Computed values

ZrCrSi in Pnma, (001) slab, top layer Zr, then Si by r2SCAN meta-GGA → work function φ 3.79 eV
Sc0.7In1.3Ge2O7 in C2/m, random alloy by r2SCAN meta-GGA (remark: The cell didn't keep the structure that is given, since the atoms of one kind of site moved 0.09 Å together, so its values are those of a distorted form) → volume 12.8 A^3/atom
rutile germanium dioxide, As_Ge–V_Ge center by HSE06 hybrid DFT (remark: As_Ge–v_Ge(+1) can rearrange into a lower defect; the host may rearrange around As_Ge–v_Ge(+1); As_Ge–v_Ge can rearrange into a lower defect; v_Ge(0) can rearrange into a lower defect; the host may rearrange around v_Ge(0); v_Ge can rearrange into a lower defect) → E_b (energy released on pairing) for p-type limit, E_F = E_v 0.41 eV
MgHg2CdSe4 in I-42m, (110) slab, top layer Hg2Se2, then MgCdSe2, from the bulk band edges by r2SCAN+rVV10 → valence band maximum below the vacuum level 6.07 eV